{"compound": "La6CrO12", "space_group": "R-3", "method": "r2SCAN", "E_form [eV atom⁻¹]": -3.2}